formula	symmetry	system	method	remark	result
SrNi2Sb2	P4/nmm	-	r2SCAN	-	lattice parameter along the a axis 4.498 Å; cell length c 10.21 Å
Ti3NiGe2Si2	Pm	substitutional Mo on the Ti site (MoTi) (6-fold site), 1-in-12 replacement	r2SCAN	-	lattice parameter along the a axis 4.910 Å; b-axis lattice constant 3.613 Å; cell length c 6.818 Å; avg. dopant–NN distance (6 neighbors) 2.545 Å; lattice volume change on a per-atom basis -0.593 %
RbAuC2	P4/mmm	substitutional Sr on the Rb site (SrRb), 1-in-8 replacement	r2SCAN	-	lattice parameter along the a axis 4.401 Å; cell length c 5.180 Å; avg. dopant–NN distance (8 neighbors) 2.911 Å; lattice volume change on a per-atom basis -4.272 %
titanium trifluoride	Pm-3m	-	r2SCAN	-	lattice parameter along the a axis 3.911 Å
IrCoCuSi	F-43m	-	PBEsol	-	lattice parameter along the a axis 5.712 Å
Zr3Si5C8	P3m1	-	r2SCAN	-	lattice parameter along the a axis 3.250 Å; cell length c 21.93 Å
Sc2Te3	P-1	S substituting for Te (site 1 of 6), 1 in 24	r2SCAN	-	lattice parameter along the a axis 7.132 Å; b-axis lattice constant 7.158 Å; cell length c 13.77 Å; avg. dopant–NN distance (4 neighbors) 2.636 Å; lattice volume change on a per-atom basis -1.386 %
MgLa2Zn4Si3	P-4m2	substitutional Ni on the Zn site (NiZn) (site 3 of 3), dopant: Ni, 6.25%	r2SCAN	-	lattice parameter along the a axis 4.240 Å; cell length c 10.59 Å; avg. dopant–NN distance (5 neighbors) 2.421 Å; lattice volume change on a per-atom basis -0.977 %
In7GaSe6S2	Pm	substitutional P on the S site (PS) (site 2 of 2), 1-in-4 replacement	r2SCAN+D3(BJ)	-	lattice parameter along the a axis 6.895 Å; b-axis lattice constant 3.975 Å; cell length c 16.46 Å; avg. dopant–NN distance (3 neighbors) 2.495 Å; lattice volume change on a per-atom basis -0.240 %
Sc4AlN3	P63/mmc	substitutional Si on the Al site (SiAl), dopant: Si, 25%	r2SCAN	-	lattice parameter along the a axis 3.196 Å; cell length c 24.62 Å; avg. dopant–NN distance (12 neighbors) 3.018 Å; lattice volume change on a per-atom basis -0.978 %
wurtzite GaP	P63mc	Pd substituting for Ga, 1 in 18	r2SCAN	-	lattice parameter along the a axis 3.839 Å; cell length c 6.337 Å; avg. dopant–NN distance (4 neighbors) 2.347 Å; lattice volume change on a per-atom basis -0.165 %
BaNiCu2	R-3m	substitutional Fe on the Cu site (FeCu), 1-in-16 replacement	r2SCAN	-	lattice parameter along the a axis 4.178 Å; cell length c 16.40 Å; avg. dopant–NN distance (6 neighbors) 2.453 Å; lattice volume change on a per-atom basis 0.383 %
B2 VRu	Pm-3m	substitutional Fe on the vanadium site (Fe(V)), dopant: Fe, 25%	r2SCAN	-	lattice parameter along the a axis 2.987 Å; avg. dopant–NN distance (8 neighbors) 2.587 Å; lattice volume change on a per-atom basis 0.100 %
Mg4Au5Al	P4/mmm	-	r2SCAN	-	lattice parameter along the a axis 3.250 Å; cell length c 16.27 Å
FeBi2	I4/mcm	substitutional Cd on the Bi site (CdBi), 1-in-16 replacement	PBEsol	-	lattice parameter along the a axis 6.855 Å; cell length c 5.579 Å; avg. dopant–NN distance (15 neighbors) 3.307 Å; lattice volume change on a per-atom basis -1.488 %
V2Al3	P4/m	substitutional In on the Al site (In(Al)) (next to 6 Al and 6 V), 1-in-18 replacement	r2SCAN	-	lattice parameter along the a axis 6.059 Å; cell length c 3.942 Å; avg. dopant–NN distance (12 neighbors) 2.800 Å; lattice volume change on a per-atom basis 1.553 %
FeCuO3	R-3	-	r2SCAN	not the ground state	lattice parameter along the a axis 4.844 Å; cell length c 13.71 Å; D_calc 5.986 g cm⁻³; average nearest-neighbor distance 1.867 Å; minimum distance between any two atoms 1.841 Å
SrPd2Zn	C2/m	-	r2SCAN	-	lattice parameter along the a axis 9.840 Å; b-axis lattice constant 5.681 Å; cell length c 8.881 Å
Cr4CoGaS8	F-43m	-	r2SCAN	-	lattice parameter along the a axis 9.936 Å
CoNi3Cu3	Imm2	-	r2SCAN	-	lattice parameter along the a axis 2.473 Å; b-axis lattice constant 3.561 Å; cell length c 17.39 Å; D_calc 9.232 g cm⁻³; average nearest-neighbor distance 2.442 Å; avg. distance from Ni to its 12 NNs 2.484 Å
KNaPb2Br6	R3	-	r2SCAN	-	lattice parameter along the a axis 7.791 Å; cell length c 20.59 Å
Sc4C3	I-43d	Cd substituting for Sc, 1 in 16	r2SCAN	-	lattice parameter along the a axis 7.211 Å; avg. dopant–NN distance (3 neighbors) 2.329 Å; lattice volume change on a per-atom basis 0.243 %
Fe4PtNi3	R3m	-	PBEsol	-	lattice parameter along the a axis 2.561 Å; cell length c 49.38 Å; D_calc 10.56 g cm⁻³; average nearest-neighbor distance 2.497 Å; minimum distance between any two atoms 2.459 Å
La6AlBi	P4/mmm	-	r2SCAN	-	lattice parameter along the a axis 5.017 Å; cell length c 10.14 Å
LaIrRhSb2	P4/nmm	-	r2SCAN	-	lattice parameter along the a axis 4.603 Å; cell length c 10.35 Å
SrCo2PAs	I4mm	substitutional Zn on the Co site (ZnCo), 1-in-10 replacement	PBEsol	-	lattice parameter along the a axis 3.817 Å; cell length c 11.59 Å; avg. dopant–NN distance (4 neighbors) 2.386 Å; lattice volume change on a per-atom basis 1.577 %
pyrite-type GeN2	-	substitutional Au on the Ge site (AuGe), 1-in-8 replacement	r2SCAN	-	lattice parameter along the a axis 4.738 Å; avg. dopant–NN distance (6 neighbors) 2.135 Å; lattice volume change on a per-atom basis 3.564 %
strontium zirconate	Pnma	substitutional Pb on the Zr site (PbZr), 1-in-8 replacement	r2SCAN	-	lattice parameter along the a axis 5.855 Å; b-axis lattice constant 8.226 Å; cell length c 5.803 Å; avg. dopant–NN distance (6 neighbors) 2.157 Å; lattice volume change on a per-atom basis 0.642 %
CaAuAl	P4/nmm	substitutional Sn on the Al site (SnAl), 1-in-8 replacement	r2SCAN	-	lattice parameter along the a axis 4.347 Å; cell length c 7.132 Å; avg. dopant–NN distance (4 neighbors) 2.749 Å; lattice volume change on a per-atom basis 1.670 %
stannite Cu2CdSnS4	I-42m	Tl substituting for Cd, 1 in 4	r2SCAN	-	lattice parameter along the a axis 5.636 Å; cell length c 10.85 Å; avg. dopant–NN distance (4 neighbors) 2.735 Å; lattice volume change on a per-atom basis 1.650 %
chalcopyrite zinc germanium phosphide	I-42d	substitutional Rh on the Ge site (RhGe), 1-in-10 replacement	r2SCAN	-	lattice parameter along the a axis 5.415 Å; cell length c 10.80 Å; avg. dopant–NN distance (4 neighbors) 2.272 Å; lattice volume change on a per-atom basis -0.493 %
Mn2Rh6B	Fm-3m	-	r2SCAN	-	lattice parameter along the a axis 7.838 Å